Computed values

crystal & space group & method & calculated density [g/cm³] & energy relative to competing phases [meV/atom] & atomization energy per atom [eV atom⁻¹] \\
\hline
AgZn2BO4 & No. 82 & r²SCAN & 6.16 & 141 & 4.46 \\